Computed values

DFT (PBEsol) gives InAl2SbAs2(100) surface (space group Imm2, orthorhombic) (8.4 Å thick) an electron affinity χ of 4.17 eV.
DFT (PBE) gives a neutral S vacancy in a sheet of Sb2STe2 (35-atom cell) (remark: doubtful) an electron affinity χ of 4.77 eV.
DFT (PBEsol) predicts that a (110)-oriented film of BaTe (barium telluride) (ca. 10 Å thick, outermost barium exchanged for cadmium) has an electron affinity χ of 5.31 eV.
hybrid DFT (HSE06) predicts that the (11-20) surface of Ge3Si (space group P3m1) (5.9 Å film, hydrogen-capped) has an electron affinity χ of 2.75 eV.
PBE+D3(BJ) gives Te_Se⁰ in a sheet of ordered AlTe0.5Se0.5 (cell size N_atoms = 36) (remark: doubtful) an electron affinity χ of 3.62 eV.
DFT (PBE) gives a 2D sheet of PbSiAs2 (space group R3m, rhombohedral) (1L) (remark: doubtful) an electron affinity χ of 3.52 eV.
DFT (LDA) gives a 2D sheet of ordered In0.75Ga0.25S (remark: doubtful) an electron affinity χ of 4.77 eV.
DFT (PBE) predicts that zincblende boron phosphide(110) surface (9.6 Å thick) has an electron affinity χ of 5.07 eV.
DFT (r2SCAN) predicts that a 2D sheet of ordered In0.75Ga0.25Se0.75S0.25 (space group Pm, monoclinic) (3-layer-thick film) (remark: doubtful) has an electron affinity χ of 4.22 eV.
DFT (PBE) predicts that ordered Hg0.6Zn0.4Se0.2Te0.8(010) surface (space group Cm, monoclinic) (4.5 Å thick) has an electron affinity χ of 3.73 eV.
When MoS2 (P63/mmc) is measured, the electron affinity is 4 eV. DFT (PBE) gives a 2D sheet of 3R-molybdenum disulfide (3-layer-thick film) (remark: doubtful) an electron affinity χ of 4.10 eV.
Experimentally, ZnSe (F-43m) has an electron affinity of 4.1 eV. HSE06@PBE predicts that wurtzite zinc selenide(10-10) surface (space group P63mc, hexagonal) (3.5 Å thick) has an electron affinity χ of 3.28 eV.